Computed values

r²SCAN+rVV10 predicts that Zn2GaO3(NO3) (space group P21/c) has a calculated band gap of 2.99 eV.

HSE06+D3 predicts that Ag$_2$TaXeF$_{11}$ (space group C2/c) has a calculated band gap of 2.00 eV.

When Zr3N4 (phase not stated) is measured, the band gap is 2.2 eV (approximate value). DFT (r2SCAN) predicts that Zr3N4 (space group C2/m) (no spin) has a calculated band gap of 1.17 eV.

r²SCAN+rVV10 gives AsTeBr (space group F-43m) a calculated band gap of 1.19 eV.

hybrid DFT (HSE06) gives Ag$_7$Zn$_7$Fe$_3$GaO$_3$F$_{27}$ (space group P3) a calculated band gap of 2.85 eV.

DFT (r2SCAN) predicts that Sr$_2$Pd$_2$O$_5$ (space group P2$_1$/c) has a calculated band gap of 1.15 eV.

DFT (r2SCAN) predicts that PtAu$_2$ZrO$_5$ (space group Pnma) has a calculated band gap of 0.96 eV.

hybrid DFT (HSE06) gives Zn$_2$V$_3$O$_8$ (space group P6$_3$mc) a calculated band gap of 2.38 eV.

DFT (r2SCAN) predicts that ScGaO (space group Pc) has a calculated band gap of 0.00 eV.

hybrid DFT (HSE06) gives ordered Ba$_{0.5}$Sr$_{0.5}$ZrO$_3$ (space group Cmmm) a calculated band gap of 4.72 eV.

DFT (r2SCAN) predicts that Pr$_3$Lu$_3$CrSbTe (space group P$\bar{6}$2m) (remark: 4f levels left out) has a calculated band gap of 0.00 eV.

r²SCAN+rVV10 gives ErY3Cu4Ge4 (space group Pm) (remark: 4f levels left out) a calculated band gap of 0.00 eV.

r²SCAN+rVV10 predicts that Ge$_2$Bi$_5$ (space group P1) has a calculated band gap of 0.00 eV.

hybrid DFT (HSE06) gives MoP2S2 (space group P3m1) a calculated band gap of 1.13 eV.

hybrid DFT (HSE06) predicts that AlTaO4 (space group Pbcn) has a calculated band gap of 4.99 eV.

hybrid DFT (HSE06) gives B$_4$O$_5$S (space group C2) a calculated band gap of 5.05 eV.

r²SCAN+rVV10 gives InAlSnO$_5$ (space group P$\bar{1}$) a calculated band gap of 2.84 eV.

DFT (r2SCAN) predicts that BaCu$_4$O$_5$ (space group C2/m) has a calculated band gap of 0.56 eV.

DFT (r2SCAN) predicts that Mn$_9$Cu$_3$Ga$_4$ (space group P4/mmm) has a calculated band gap of 0.00 eV.

hybrid DFT (HSE06) gives CaMg$_4$Te$_5$ (space group P6$_3$/mmc) a calculated band gap of 2.00 eV.

hybrid DFT (HSE06) gives Ni$_3$IrO$_6$ (space group R3) a calculated band gap of 0.99 eV.

DFT (r2SCAN) gives Pt4Au5P (space group P-3m1) a calculated band gap of 0.00 eV.

DFT (r2SCAN) gives PtSiO$_4$ (space group P$\bar{3}$1m) a calculated band gap of 2.03 eV.

hybrid DFT (HSE06) gives TiGeMoO$_6$ (space group P$\bar{4}$2$_1$m) a calculated band gap of 0.88 eV.